DFT results

## reaction HCl* + O* → OH* + Cl* on Si/Ti-terminated C54-TiSi2(131) (axes a < b < c)
harmonic transition-state theory on r2SCAN+rVV10//rev-vdW-DF2 results
remark: the same calculation in rev-vdW-DF2 missed its lab check on barriers; a reactant or product has no intact minimum
log10 of the backward rate constant in site⁻¹ s⁻¹ at 300 °C and unit coverages: -2.2

## solid Cr(C15H22)(CO)3 (C15H22 has SMILES Cc1ccc2c(c1)C(C)(C)CCCC2C), molecular solid, space group P212121, 4 formula units in the primitive cell
r2SCAN+rVV10//rev-vdW-DF2 results
remark: the same calculation in rev-vdW-DF2 missed its lab check on differences between like compounds
vibrationless sublimation energy Δ$_{sub}$E at 0 K: 132.1 kJ mol⁻¹
latent heat of sublimation at 298 K, estimated by subtracting 2RT from the static energy: 127.2 kJ mol⁻¹

## wurtzite-phase Ga$_{0.67}$Sc$_{0.33}$N (0001) layer between two grounded N-terminated VN (111) contacts, thickness 8 cation layers, zigzag-chain ordering of the minority cation, B1-VN strained to the film's in-plane lattice, single domain, abrupt interfaces, P pointing from the first layer to the last
r2SCAN+rVV10 results
remark: not checked against measurements; an electrode reconstructed
out-of-plane polar cation–anion displacement δ$_z$ in cation plane 1: 0.45 Å
out-of-plane polar cation–anion displacement δ$_z$ in cation plane 2: 0.55 Å
out-of-plane polar cation–anion displacement δ$_z$ in cation plane 3: 0.57 Å
out-of-plane polar cation–anion displacement δ$_z$ in cation plane 4: 0.58 Å
out-of-plane polar cation–anion displacement δ$_z$ in cation plane 5: 0.57 Å
out-of-plane polar cation–anion displacement δ$_z$ in cation plane 6: 0.55 Å

## vapor-phase reaction of Pt(CH$_2$CHCH$_2$)$_2$ with SiH$_3$N(CH$_3$)$_2$ to form Pt(CH$_2$CHCH$_2$)(N(CH$_3$)$_2$) and SiH$_3$CH$_2$CHCH$_2$
transition-state theory with Eckart tunneling on ωB97M-V//ωB97X-D3(BJ) results
remark: not checked against measurements
high-pressure-limit log₁₀(reaction efficiency per collision) at 100 °C: -20.4
high-pressure-limit log₁₀(reaction efficiency per collision) at 200 °C: -17.6
high-pressure-limit log₁₀(reaction efficiency per collision) at 300 °C: -15.8
high-pressure-limit log₁₀(reaction efficiency per collision) at 400 °C: -14.5